Calculated properties

LAK on r2SCAN geometries gives N-substituted SiGe (F-43m, 0.926% N occupancy on the Ge site, 2.2×10²⁰ cm⁻³) (ordered alloy, periodic array of neutral dopants, at the undoped r2SCAN lattice, site symmetry 3m, no spin-orbit coupling) (remark: not checked against measurements) a share of the conduction band edge on N of 1.4 % and a spin splitting of the conduction band edge (minority minus majority) of -0.041 eV.